Calculations on a Zn atom (bonded to 4 O; 3.54 Å from the defect) at interstitial H (charge +1; as a hydroxyl; nearest metals Ga at 2.3 Å, In at 2.5 Å, In at 2.8 Å, In at 3.1 Å and Zn at 3.2 Å) in amorphous InGaZnO4 (cooled at 3 K/ps) with r2SCAN meta-GGA (remark: not checked against measurements; a learned potential made the glass; without the cell's charged background, about 0.2 eV higher per unit of positive charge; with the core hole its sign may differ) yield a Zn 1s binding energy shift in the initial-state approximation, relative to the Zn mean in the pristine film of 0.45 eV and a Zn 1s BE shift (initial state only, same atom, defective minus pristine) of -0.03 eV.